Simulation summary

| crystal | symmetry | case | theory | remark | result |
|---|---|---|---|---|---|
| a-InGaZnO4 (low density, 4.75 g/cc) | - | In atom (bonded to 5 O; to 6 O without the defect; 2.42 Å from the defect) at an O vacancy (charge 0; the missing O was bonded to 3 In; nearest metals In at 1.9 Å, In at 2.1 Å, In at 2.4 Å, Ga at 3.3 Å and Ga at 3.6 Å) | HSE06 on r2SCAN geometries | such values missed their lab check, which had only other elements; a learned potential made the glass | quadrupole coupling C_Q of ¹¹⁵In 215 MHz |
| a-In2O3 | - | In atom (bonded to 5 O; 3.38 Å from the defect) at interstitial H (charge +1; as a hydroxyl; nearest metals In at 2.6 Å, In at 2.7 Å, In at 2.8 Å, In at 2.9 Å and In at 3.1 Å) | r2SCAN | such values missed their lab check, which had only other elements; a learned potential made the glass | quadrupole coupling C_Q of ¹¹⁵In 130 MHz; field-gradient asymmetry η 0.60 |
| ZnO | - | (V_{O}–V_{O}) defect complex, net spin 1 μB at charge +1 and 0 μB at charge 0 | DD-r2SCAN + one-dimensional multiphonon theory with HSE06 coupling | one charge is never the lowest (negative U); the pair isn't bound at some charges; from an extrapolated curve; near or past the s-wave limit, so it only shows fast capture; such values missed their lab check badly, and real capture can be far faster | direct multiphonon capture cross-section at 300 K (electron capture at charge +1) 5.8e-13 cm² |
| an isolated pair of neutral S and Mn atoms | - | lowest electronic state found, relative to the separate atoms | scalar-relativistic PBE0 | not checked against measurements | interaction energy (0.2 Å apart) 7680.3 eV; interaction energy (0.25 Å apart) 4893.6 eV; interaction energy (0.3 Å apart) 3203.2 eV; interaction energy (0.35 Å apart) 2178.1 eV; interaction energy (0.4 Å apart) 1529.9 eV; interaction energy (0.45 Å apart) 1101.4 eV |
| isolated neutral I–W diatomic system | - | lowest electronic state found, relative to the separate atoms | scalar-relativistic r2SCAN | not checked against measurements; lacks spin-orbit coupling, which matters here | interaction energy (1.2 Å apart) 134.1 eV; interaction energy (1.3 Å apart) 89.91 eV; interaction energy (1.4 Å apart) 60.52 eV; interaction energy (1.5 Å apart) 39.79 eV; interaction energy (1.6 Å apart) 25.84 eV; interaction energy (1.8 Å apart) 9.653 eV |
| gaseous AsOBr | - | name: bromooxoarsenic | binary-encounter-Bethe (BEB) theory on Hartree-Fock orbitals with an ωB97M-V threshold | not checked against measurements | total electron-impact ionization cross section at 100 eV 8.06 Å²; total electron-impact ionization cross section at 200 eV 6.30 Å²; total electron-impact ionization cross section at 500 eV 3.65 Å²; total electron-impact ionization cross section at 1000 eV 2.20 Å² |
| methylated amorphous SiO2 (a model of SiOCH), with 2.8 Si-CH3 and 1.4 OH per nm² | - | benzoic acid adsorbed, 1.45 nm² cell | r2SCAN+rVV10 | one patch of a glass that a learned potential made; the slab may have a lower form | shortest distance from the molecule's O to the surface's H 1.73 Å; shortest distance from the molecule's H to the surface's O 1.95 Å; net Bader charge of the adsorbed molecule 0.02 e |
| bare m-HfO2(001) surface | - | ordered monolayer of the phosphonic acid C12H27O3P (R-PO(OH)2 → RPO3H* + H*, R = dodecyl, H* on a surface anion), 2.53 molecules per nm², 2 per cell | rev-vdW-DF2 | this kind of calculation missed its lab check; protons moved, so the layer isn't quite the equation's product; includes a rearrangement of the surface | monolayer thickness (from the uncoated surface's top atom to the molecules', not counting H) 9.0 Å |
| decomposition of adsorbed SiI3CH3 to adsorbed SiI2CH3 and adsorbed I on silicon-terminated TiSi(210) (indexed with b < c < a) | - | - | harmonic transition-state theory on RPBE//rev-vdW-DF2 | an adsorbate has partly split; the saddle is mainly another motion than the bond's breaking | log10 of the forward rate constant in s⁻¹ (200 °C) 12.4; log10 of the forward rate constant in s⁻¹ (300 °C) 12.4; log10 of the forward rate constant in s⁻¹ (400 °C) 12.4 |
| bare Mo(110) | - | O atom (bonded to H and S) of intact adsorbed MeSO3H, coverage 0.89 per nm² | PBEsol ΔSCF on r2SCAN+rVV10 geometries | not checked against measurements; at best metastable, as a reacted form is lower | core-level O 1s binding-energy shift (relative to O bonded to H and S in gaseous MeSO3H, after adding the adsorbate-free surface's work function) -1.75 eV |
| the gas-phase dissociative electron attachment e⁻ + AsF5 → AsF4 + F⁻ | - | - | ωB97M-V//ωB97X-D3(BJ) | not checked against measurements; unsure, as CCSD(T) disagrees | thermochemical threshold energy at 0 K 0.86 eV |
| Mo(CO)4(OH2) → Mo(CO)4 + H2O (gas phase) | - | - | ωB97M-V//ωB97X-D3(BJ) | not checked against measurements | bond dissociation energy at 0 K 0.89 eV |
| interstitial F in amorphous In-Ga-Zn oxide (In:Ga:Zn = 3:1:1) | - | at a site where it rests at charge -1 as a fluoride ion, with F bonded to Ga at 2.13 Å, In at 2.13 Å, Fermi level at the conduction band minimum, against ½F2 | r2SCAN | a learned potential made the glass; not checked against measurements; one site in one model | formation energy (charge -1) -2.46 eV |
| transition state of the gas-phase silylation MoH2Cp2 + Si2H6 → MoH(SiH3)Cp2 + SiH4 | - | singlet path | ωB97X-D3(BJ) | - | Si-H distance (forming bond) 2.23 Å; Si-H Mayer bond order (forming bond) 0.18 |
| I-atom loss on electron ionization of gaseous GeHI (products: GeH⁺ + I + 2 e⁻) | - | - | ωB97M-V//ωB97X-D3(BJ) | not checked against measurements | thermochemical threshold energy at 0 K 10.38 eV |
| decomposition of surface-bound BHF2 to surface-bound BHF and fluorine adatom on Ir(211) | - | - | harmonic transition-state theory on rev-vdW-DF2 | this method missed its lab check on barriers; only an estimate, as no saddle converged | log10 of the forward rate constant in s⁻¹ (200 °C) 8.0; log10 of the forward rate constant in s⁻¹ (300 °C) 8.6; log10 of the forward rate constant in s⁻¹ (400 °C) 9.0; log10 of the backward rate constant in s⁻¹ (300 °C, per site at unit coverages) 10.0; log10 of the reaction probability per collision from the gas (300 °C) -4.4 |
| GaN | - | (F_{N}–V_{Ga}) defect complex, net spin 2 μB at charge +1 and 1 μB at charge 0 | HISS | the spin is unsure; from an extrapolated curve; such barriers missed their lab check, and real ones can be far lower | classical capture barrier from the configuration-coordinate curves (electron capture at charge +1) 1.00 eV; classical capture barrier from the configuration-coordinate curves (hole capture at charge 0) 0.29 eV |
| the reaction Rh(C2H4)2(acac)(g) + 9/2 CH3OH(g) → Rh(s) + Hacac(g) + 9/2 HCHO(g) + 4 CH4(g) | - | Hacac: acetylacetone (enol), acac: acetylacetonate | r2SCAN+rVV10//rev-vdW-DF2 | this method missed its lab check, putting depositions too far uphill | electronic reaction energy 0.87 eV; reaction free energy with each gas at 1 bar (200 °C) -2.38 eV; reaction free energy with each gas at 1 bar (300 °C) -2.92 eV; reaction free energy with each gas at 1 bar (400 °C) -3.46 eV |
| amorphous oxide of In and Zn in the atomic ratio 2:1 | - | O atom (bonded to 3 In and 1 Zn; 3.64 Å from the defect) at interstitial H (charge -1; as a hydroxyl; nearest metals Zn at 2.6 Å, In at 2.7 Å, In at 2.8 Å, Zn at 2.9 Å and In at 3.1 Å) | r2SCAN | not checked against measurements; a learned potential made the glass; it may ionize in a larger cell; metals trap two of the electrons, and in HSE06 such forms are almost never as stable as charge +1; without the cell's charged background, about 0.2 eV higher per unit of positive charge; with the core hole its sign may differ | initial-state O 1s binding-energy shift (relative to its element's mean in the defect-free film) 0.33 eV; initial-state O 1s binding-energy shift (relative to the same atom without the defect) -0.39 eV |
| non-crystalline In–Ga–Zn oxide with [In]:[Ga]:[Zn] = 1:1:2 | - | O atom (bonded to 1 In, 2 Ga and 1 Zn; 3.19 Å from the defect) at an O vacancy (charge +2; the missing O was bonded to 2 In and 1 Ga; nearest metals In at 2.2 Å, Ga at 2.5 Å, In at 2.5 Å, Zn at 3.4 Å and In at 3.9 Å) | r2SCAN | not checked against measurements; a learned potential made the glass; includes a lasting rearrangement of the glass; without the cell's charged background, about 0.2 eV higher per unit of positive charge; with the core hole its sign may differ | initial-state O 1s binding-energy shift (relative to its element's mean in the defect-free film) 0.86 eV; initial-state O 1s binding-energy shift (relative to the same atom without the defect) 0.27 eV |
| clean Ru(0001) surface | - | reaction ethanedithiol → C2H5S2* + H* (by C-H scission; ethanedithiol = 1,2-ethanedithiol), 1.01 nm² cell, gas at 10 Pa | transition-state theory on optB88-vdW//r2SCAN+rVV10 | r2SCAN+rVV10 missed its lab check on sticking probabilities; with estimated vibrations | log10 of the net rate per site in s⁻¹, ignoring competing reactions (150 °C) 4.4; log10 of the net rate per site in s⁻¹, ignoring competing reactions (250 °C) 4.4; log10 of the net rate per site in s⁻¹, ignoring competing reactions (350 °C) 4.3; log10 of the net rate per site in s⁻¹, ignoring competing reactions (450 °C) 4.3 |
| pristine α-Al2O3(0001) | - | surface Al atom (bonded to 5 O; 1.5 Å below the adsorbate-free surface's top heavy atom) beside reacted SiMe2(NMe2)2 (split into C4H12NSi (on Al and O) and C2H6N (on Al)), coverage 0.73 per nm² | r2SCAN+rVV10 | other products may be lower | shortest bond length Al-O 1.81 Å; longest bond length Al-O 1.88 Å |
| otherwise H-passivated Si(001)-(2×1) surface | - | band of the wag of SiH2 bonded to Ge and Si (one mode per cell) at the reacting site after the step Si2H6(g) → Si2H5* + H* (at the two atoms of one dimer (bare Si and bare Ge)), 2.4 nm² cell | PBEsol | the product may have lower forms | harmonic wavenumber 647 cm-1 |
| TiN | Fm-3m | Ru diffusion by exchange with a vacancy, on N's site, paired with a vacancy of N | r2SCAN | this method missed its lab check | activation energy of diffusion at a fixed vacancy concentration 2.75 eV |